First-principles data

| compound | space group | system | theory | remark | result |
|---|---|---|---|---|---|
| NbTaC2 | P4/mmm | on the lattice of VTaC2 | GGA-PBE | - | mean distance to the nearest neighbour 2.169 Å; mean distance from the Nb site to its 6 nearest neighbours 2.177 Å |
| ordered Mg0.875Zn0.125O | No. 65 | uniaxially strained by -2.25% along [100], zero transverse strain | LDA | - | mean distance to the nearest neighbour 2.056 Å; shortest distance from O to its first shell of neighbours 2.048 Å; longest distance from O to its first shell of neighbours 2.090 Å |
| IrCo2Cu2Al10 | No. 99 | +3% biaxial strain parallel to (001), zero out-of-plane strain | GGA-PBEsol | - | mean distance to the nearest neighbour 2.514 Å; shortest distance from Cu to its first shell of neighbours 2.533 Å; longest distance from Cu to its first shell of neighbours 2.736 Å |
| In2GaSbAs4 | No. 82 | lattice fixed to that of In2GaAlAs4 | GGA-PBEsol | - | mean distance to the nearest neighbour 2.475 Å; mean distance from the Sb site to its 4 nearest neighbours 2.679 Å |
| CuGaTe2 | - | sheet | GGA-PBEsol | - | mean distance to the nearest neighbour 2.486 Å; height between the outermost atoms 4.242 Å; lattice constant a 4.105 Å; mean distance from the Cu site to its 4 nearest neighbours 2.426 Å |
| Ti4NiCu3Al4 | No. 6 | +1.5% biaxial strain parallel to (001), zero out-of-plane strain | GGA-PBE | - | mean distance to the nearest neighbour 2.574 Å; shortest distance from Cu to its first shell of neighbours 2.426 Å; longest distance from Cu to its first shell of neighbours 2.944 Å |
| BaCuB2O5 | No. 5 | +4.5% biaxial strain parallel to (001), zero out-of-plane strain | GGA-PBE | - | mean distance to the nearest neighbour 1.606 Å; shortest distance from Cu to its first shell of neighbours 1.995 Å; longest distance from Cu to its first shell of neighbours 1.996 Å |
| ordered CsAgBr1.5Cl1.5 | No. 42 | - | GGA-PBEsol | doubtful | mean distance to the nearest neighbour 2.716 Å; mean distance from the Ag site to its first shell of neighbours 2.492 Å |
| ZrSSe | - | sheet | GGA-PBEsol | - | mean distance to the nearest neighbour 2.606 Å; height between the outermost atoms 3.244 Å; lattice constant a 3.584 Å; mean distance from the Zr site to its 6 nearest neighbours 2.631 Å |
| NbSeS | - | sheet, lattice fixed to that of MoSeS | GGA-PBEsol | - | mean distance to the nearest neighbour 2.468 Å; height between the outermost atoms 3.338 Å; mean distance from the Nb site to its 6 nearest neighbours 2.492 Å |
| β-Si3N4 | P63/m | +1% uniaxial strain along [0001], other dimensions held | GGA-PBE | - | mean distance to the nearest neighbour 1.747 Å; shortest distance from Si to its first shell of neighbours 1.744 Å; longest distance from Si to its first shell of neighbours 1.757 Å |
| ordered Hf0.5Ti0.5MoSi4 | No. 6 | +1.6% biaxial strain parallel to (100), zero out-of-plane strain | r²SCAN | - | mean distance to the nearest neighbour 2.513 Å; shortest distance from Ti to its first shell of neighbours 2.607 Å; longest distance from Ti to its first shell of neighbours 2.832 Å |
| Cd3CSe | Pmmm | on the lattice of Cd3CTe | GGA-PBE | - | mean distance to the nearest neighbour 2.465 Å; mean distance from the Se site to its 4 nearest neighbours 2.869 Å |
| GeSiO4 | Pmn21 | +2.4% biaxial strain in the (001) plane, other dimensions held | GGA-PBEsol | - | mean distance to the nearest neighbour 1.840 Å; shortest distance from Ge to its first shell of neighbours 1.871 Å; longest distance from Ge to its first shell of neighbours 1.981 Å |
| CoPdO2 | No. 166 | lattice fixed to that of CoNiO2 | GGA-PBEsol | - | mean distance to the nearest neighbour 1.982 Å; mean distance from the Pd site to its 6 nearest neighbours 2.291 Å |
| V3Nb3Si2 | No. 155 | lattice fixed to that of Ta3Nb3Si2 | GGA-PBEsol | - | mean distance to the nearest neighbour 2.605 Å; mean distance from the V site to its 14 nearest neighbours 2.945 Å |
| ordered W0.5Mo0.5Ge0.5Si1.5 | No. 99 | +3.6% biaxial strain parallel to (001), zero out-of-plane strain | GGA-PBE | - | mean distance to the nearest neighbour 2.623 Å; shortest distance from Si to its first shell of neighbours 2.580 Å; longest distance from Si to its first shell of neighbours 2.777 Å |
| ordered Ta0.5Nb0.5N | No. 174 | under +1.5% shear between [11-20] and [1-100] | GGA-PBEsol | - | mean distance to the nearest neighbour 2.072 Å; shortest distance from Nb to its first shell of neighbours 2.037 Å; longest distance from Nb to its first shell of neighbours 2.173 Å |
| FeCo3 | No. 47 | uniaxially strained by +2% along [010], zero transverse strain | GGA-PBEsol | - | mean distance to the nearest neighbour 2.445 Å; shortest distance from Fe to its first shell of neighbours 2.467 Å; longest distance from Fe to its first shell of neighbours 2.498 Å |
| ordered VS0.5Se1.5 | No. 156 | +2% biaxial strain parallel to (0001), zero out-of-plane strain | PBE+D3(BJ) | - | mean distance to the nearest neighbour 2.454 Å; shortest distance from V to its first shell of neighbours 2.368 Å; longest distance from V to its first shell of neighbours 2.517 Å |
| WTa3O8 | Pmmm | +1.6% uniaxial strain along [100], other dimensions held | GGA-PBE | - | mean distance to the nearest neighbour 2.032 Å; shortest distance from Ta to its first shell of neighbours 2.027 Å; longest distance from Ta to its first shell of neighbours 2.088 Å |
| ordered Hf0.25Zr0.25Ti0.5Si2 | No. 38 | +2% biaxial strain parallel to (001), zero out-of-plane strain | r²SCAN | - | mean distance to the nearest neighbour 2.566 Å; shortest distance from Ti to its first shell of neighbours 2.660 Å; longest distance from Ti to its first shell of neighbours 2.815 Å |
| HfZr2Ti3N6 | No. 156 | +1% biaxial strain parallel to (11-20), zero out-of-plane strain | GGA-PBE | - | mean distance to the nearest neighbour 2.202 Å; shortest distance from Hf to its first shell of neighbours 2.234 Å; longest distance from Hf to its first shell of neighbours 2.243 Å |
| Cr2O3S3 | No. 12 | lattice fixed to that of Mo2O3S3 | GGA-PBEsol | doubtful | mean distance to the nearest neighbour 1.943 Å; mean distance from the Cr site to its 3 nearest neighbours 1.836 Å |
| MgZn5STe5 | No. 156 | lattice fixed to that of CdZn5STe5 | r²SCAN | - | mean distance to the nearest neighbour 2.590 Å; mean distance from the Mg site to its 4 nearest neighbours 2.743 Å |
| LuYTa2O8 | No. 5 | lattice fixed to that of LaYTa2O8 | GGA-PBE | - | mean distance to the nearest neighbour 1.985 Å; mean distance from the Lu site to its 8 nearest neighbours 2.424 Å |
| NbAlC2 | No. 156 | lattice fixed to that of NbSiC2 | GGA-PBE | - | mean distance to the nearest neighbour 1.987 Å; mean distance from the Al site to its 4 nearest neighbours 1.997 Å |
| MgNiFe4O8 | No. 160 | under +1.12% shear between [11-20] and [0001] | GGA-PBE | - | mean distance to the nearest neighbour 1.953 Å; shortest distance from O to its first shell of neighbours 1.896 Å; longest distance from O to its first shell of neighbours 2.102 Å |
| TiVGe2Si2 | No. 5 | lattice fixed to that of TiTaGe2Si2 | GGA-PBEsol | - | mean distance to the nearest neighbour 2.579 Å; mean distance from the V site to its 14 nearest neighbours 2.878 Å |
| ScAl2F9 | P4/mmm | on the lattice of GaAl2F9 | GGA-PBEsol | doubtful | mean distance to the nearest neighbour 1.798 Å; mean distance from the Sc site to its 6 nearest neighbours 1.884 Å |
| GeS | - | sheet | GGA-PBE | - | mean distance to the nearest neighbour 2.424 Å; height between the outermost atoms 2.565 Å; lattice constant a 3.652 Å; lattice constant b 4.475 Å; mean distance from the S site to its 3 nearest neighbours 2.453 Å |
| K2PtH6 | No. 225 | +2.4% biaxial strain parallel to (110), zero out-of-plane strain | GGA-PBE | - | mean distance to the nearest neighbour 1.935 Å; shortest distance from K to its first shell of neighbours 2.925 Å; longest distance from K to its first shell of neighbours 2.989 Å |